Calculated properties

Crystal & Symmetry & System & Theory & Remark & Formation energy [eV] \\
\hline
Hf$_{5}$ZrC$_{6}$ & P$\bar{3}$m1 & neutral Hf vacancy defect ($\mathrm{Vac_{Hf}}$) (site 1 of 3), 36 atoms per supercell, pure elements as reference & GGA-PBEsol & - & 9.93 \\
Ca4AuAgN2 & Pm & neutral Ca vacancy (site 1 of 4), 32-atom cell, from the pure elements & SG4 & doubtful & 4.08 \\